| Crystal | System | Method | Remark | Result |
|---|---|---|---|---|
| chlorinated monoclinic HfO2(-111), with 2.3 terminal Cl and 6.9 bridging Cl per nm² | (cyclopentadienyl)tris(dimethylamido)hafnium adsorbed, 1.31 nm² cell | rev-vdW-DF2//r2SCAN+rVV10 | not checked against measurements; includes the strain of a crowded layer | molecular adsorption energy (negative if bound) -0.66 eV |
| TiN(111), with a full layer of O in the places of the next N, and H on one O in three, carrying the product of O-H* + Ru(acac)2(CO)2 → O-Ru(acac)(CO)2* + Hacac | reaction Ru(acac)(CO)2* + H2 → RuH(CO)2* + Hacac, 1.62 nm² cell | r2SCAN+rVV10 | not checked against measurements; the precursor's own reaction is doubtful | activation barrier (from the adsorbed state) 1.17 eV; transition-state energy (relative to the separated reactants) 1.11 eV; reaction energy (from the separated reactants to the adsorbed products) 0.56 eV; reaction energy (from the separated reactants to the separated products) 0.78 eV; desorption energy of the gaseous product 0.23 eV |
| clean W(110) surface | reaction C3H7O* → C3H6O + H* at a full inhibitor layer of isopropanol (bound by iPrOH → C3H7O* + ½ H2; 4.0 per nm²), surface cell area 1.48 nm² | r2SCAN+rVV10 | this method missed its lab check on layers' densities and losses | activation barrier 0.88 eV; reaction energy (to the adsorbed products) 0.16 eV; reaction energy (to the separated products) 1.70 eV; desorption energy of the gaseous product 1.53 eV |
| clean Cu(111) surface | reaction Hf(MeCp)2Me2 → Hf(MeCp)2Me* + Me* (Hf(MeCp)2Me2 = dimethylbis(methylcyclopentadienyl)hafnium) at a full inhibitor layer of butanethiol (bound by BuSH → C4H9S* + ½ H2; 6.1 per nm²), less one molecule per cell,, surface cell area 1.48 nm² | rev-vdW-DF2//r2SCAN+rVV10 | not checked against measurements; a product has no bond to the surface, and might desorb; a surface atom is drawn up, over an unknown barrier; the inhibitors move aside, over an unknown barrier | reaction energy (from the separated reactants to the adsorbed products) 1.60 eV |
| (101)-oriented α-cristobalite SiO2 capped with 4.9 OCH3 per nm² of surface | reaction Mo(CO)6 → Mo(CO)5* + CO, surface cell area 1.63 nm² | HSE06-D3(BJ)//r2SCAN+rVV10 | not checked against measurements | reaction energy (from the separated reactants to the adsorbed products) 0.62 eV; reaction energy (from the separated reactants to the separated products) 0.69 eV; desorption energy of the gaseous product 0.07 eV |
| clean Ru(0001) surface | HfCl4 adsorbed on a full inhibitor layer of 1-octanethiol (bound by OctSH → C8H17S* + ½ H2; 5.7 per nm²), less one molecule per cell,, surface cell area 1.57 nm² | r2SCAN+rVV10 | it binds more strongly between the inhibitors; the reference layer relaxed to a lower form | shortest distance from the molecule's Hf to an inhibitor's H 3.04 Å; height of the precursor's Hf above the undisturbed layer's top heavy atom 3.0 Å; net Bader charge of the adsorbed molecule -0.05 e |